Calculated properties

monoclinic GaHgAgTe3 (Cm, no. 8) | HSE06 with spin-orbit coupling | Rashba coefficient of the valence edge in HSE06: 1.17 eV Å | overall share of the conduction edge's spins on one axis in HSE06: 91 % | excess of the least direct gap over the band gap with spin-orbit coupling in HSE06: 0.00 eV | overall share of the valence edge's spins on one axis in HSE06: 72 % | valley splitting of the valence edge in HSE06: 0.000 meV
CsGeI2Br (Cm) | HSE06 with spin-orbit coupling | Rashba coefficient of the valence edge in HSE06: 0.24 eV Å | overall share of the conduction edge's spins on one axis in HSE06: 90 % | excess of the least direct gap over the band gap with spin-orbit coupling in HSE06: 0.00 eV | overall share of the valence edge's spins on one axis in HSE06: 58 % | valley splitting of the valence edge in HSE06: 0.000 meV
trigonal BiTeBr (P3m1, no. 156) | HSE06 with spin-orbit coupling | Rashba coefficient of the valence edge in HSE06: 2.38 eV Å | overall share of the conduction edge's spins on one axis in HSE06: 50 % | excess of the least direct gap over the band gap with spin-orbit coupling in HSE06: 0.01 eV | overall share of the valence edge's spins on one axis in HSE06: 50 % | valley splitting of the valence edge in HSE06: 0.000 meV
K3InSbAs (Pmc21) | HSE06 with spin-orbit coupling | Rashba coefficient of the valence edge in HSE06: 0.07 eV Å | overall share of the conduction edge's spins on one axis in HSE06: 98 % | excess of the least direct gap over the band gap with spin-orbit coupling in HSE06: 0.00 eV | overall share of the valence edge's spins on one axis in HSE06: 63 % | valley splitting of the valence edge in HSE06: 0.000 meV